HISS run on cubic GaAs, As_i defect, net spin moment: 0 μB for charge +1, 1 μB for charge 0, metastable defect configuration for charge 0 (remark: such values missed their lab check) finished: lattice relaxation energy in charge state +1, starting from the relaxed structure of charge state 0 = 0.87 eV
DFT (r2SCAN) run on diamond-cubic Ge (space group Fd-3m), C on Ge's site next to P on Ge's site, net spin 1 μB at charge 0 and 0 μB at charge -1 (remark: the pair isn't bound at some charges; such values missed their lab check) finished: lattice relaxation energy in charge state 0, starting from the relaxed structure of charge state -1 = 0.11 eV, electron–phonon coupling strength (Huang–Rhys factor) in charge state 0, from the geometry of charge state -1 = 4.8, effective phonon energy ħΩ in charge state 0, along the 0/-1 configuration coordinate = 22 meV, lattice relaxation energy in charge state -1, starting from the relaxed structure of charge state 0 = 0.10 eV, electron–phonon coupling strength (Huang–Rhys factor) in charge state -1, from the geometry of charge state 0 = 4.3, effective phonon energy ħΩ in charge state -1, along the 0/-1 configuration coordinate = 22 meV